crystal & system & method & remark & result \\
\hline
a free-standing (110) film of 10 cation layers cut from zinc blende (F-43m) AlN & indexed on a 4.4 × 4.4 × 4.4 Å cell, 2×2 cell, with 5 H2O taken up on each face per 54 Å² cell & r2SCAN+rVV10 & not checked against measurements; sensitive to the arrangement of H & magnitude of the difference between its faces' vacuum levels 0.00 eV; change in ionisation energy from the bare film (from the bulk band edge, mean of both faces) 0.20 eV \\
shorted metal-ferroelectric-metal structure of Pca2_1 HfO2(001) with Ta-terminated TaN(111) as top and bottom electrodes & 8 cation monolayers, rocksalt TaN epitaxially strained to the ferroelectric, atomically sharp interfaces, monodomain, P referenced to the Fm-3m fluorite phase & PBEsol on r2SCAN+rVV10 geometries & not checked against measurements; an electrode reconstructed & out-of-plane electric field in the film (negative if it opposes the polarization) 3.5 MV/cm \\